Calculated properties

With HSE06 hybrid DFT, we obtain for an Ag-on-Pt substitution (Ag_Pt) in trigonal Ir₂Pt (P3̄m1) (1/9 substitution) a DOS within ~0.4 eV of E_F of 0.788 states/eV per atom.

With r2SCAN meta-GGA, we obtain for the (110) surface of Ti2CoGa (P4/mmm) (3.9 Å film) a specific surface energy of 1.75 J m-2.